First-principles data

Crystal	Case	Functional	Remark	Total hafnium spin population [electrons]	Total lithium spin population [electrons]	Total magnesium spin population [electrons]	Total oxygen spin population [electrons]
m-hafnium oxide	(Li(i)–Mg(Hf)) defect complex, charge 0, spin 1/2, about C1 symmetry	PBEsol on HSE06 geometries	this charge is never the stable one	-0.03	0.00	0.00	1.04